Calculated properties

With revTPSS, we obtain for AlCoTa (No. 189) a calculated E_gap of 0.00 eV.
Calculations on substitutional chlorine on the oxygen site (site 2 of 3) in α-ZrBaP2O8 (sublattice concentration 1/32) with LDA (remark: doubtful: it includes the strain energy of another functional's geometry) yield a ΔE_sub of 4.50 eV.
Calculations on Be substituting for Cr (12-fold site) in Cr23C6 (Fm-3m) (1 in 23) with HSE yield a ΔE_sub of -2.58 eV.
With r²SCAN, we obtain for K2PdS2 (Cmc21) (remark: doubtful) a directionally averaged hole effective mass (harmonic mean) of 1.576 m_e.
With SevenNet-0 (machine-learned potential), we obtain for the (100) surface of Cu9Ag (No. 65) (thickness t = 3.6 Å) a surface energy σ of 1.40 J m-2.
Calculations on La2Ir2Cu (Immm) with PET-MAD-S 1.6 (machine-learned potential) (remark: without LO-TO splitting) yield a highest Γ-point phonon frequency of 207 1/cm.
With GGA-PBEsol, we obtain for a neutral vacancy on the tin sublattice (next to 12 Pd) in Sn3Au6Pd7 (No. 123) (32-atom simulation cell) a density of states within about 0.4 eV of the Fermi energy of 0.432 states/eV per atom.
Calculations on the (110) surface of Ti3TaIn2 (P4/mmm) (4.6 Å film) with HSE yield an electron work function of 4.26 eV.